Computed values

At the PBEsol level, tetragonal RhRuBa2Si2 (P-4m2, No. 115) shows a softest optical mode frequency at q = 0 (negative if unstable) of 69.34 1/cm.
According to PBEsol, monoclinic Ge5SSeTe3 (Cm, No. 8) has a softest optical mode frequency at q = 0 (negative if unstable) of 43.22 1/cm.
According to PBEsol, AgGaSe2 (Amm2) has a density of states within about 0.4 eV of the Fermi energy of 0.225 states/eV per atom.
According to PET-OMAD-S (machine-learned potential), Nb2MoAu (P4/mmm) has a K0 of 197 GPa.
At the optB88-vdW+U level, MgOsO4 (Pnc2) shows a density of states within about 0.4 eV of the Fermi energy of 0.557 states/eV per atom.
At the WC level, hexagonal FeVSb (P6_3/mmc, No. 194) (-1.5% uniaxial deformation along [1-100]) (remark: doubtful) shows a total magnetic moment per atom of 0.0 μB per atom.
At the r2SCAN level, rhombohedral Lu4Ba3O9 (R3, No. 146) (+2.4% biaxial (10-10) strain at constant perpendicular cell length) (remark: without LO-TO splitting) shows a highest optical phonon frequency at Γ of 642 1/cm.
At the HSE06 level, CuSbSe (Pmn21) shows a calculated Eg of 0.0 eV.